Simulation summary

According to vdW-DF-cx, BaPtS₆ (P1̄) (remark: doubtful: it includes the strain energy of another functional's geometry) has a formation energy of -0.67 eV atom⁻¹. According to r2SCAN+SOC, CaMg₂Cu₃ (P4/mmm) has a formation energy of -0.01 eV atom⁻¹. According to r2SCAN+rVV10, PbSc2HfO6 (R3) has a formation energy of -3.29 eV atom⁻¹. At the DFT-r2SCAN level, LuMn₂O₆ (P3̄1m) shows a formation energy of -2.41 eV atom⁻¹. According to r2SCAN+D3(BJ), SiGe₃S₄Se₄ (P1) has a formation energy of -0.45 eV atom⁻¹. At the LAK level, MgCd₂HgSSe₃ (Pm) shows a formation energy of -0.80 eV atom⁻¹. At the DFT-PBEsol level, YAuOS (R-3m) shows a formation energy of -1.85 eV atom⁻¹. At the BEEF-vdW level, TiRu₂RhAl₂ (Cmmm) shows a formation energy of -0.86 eV atom⁻¹.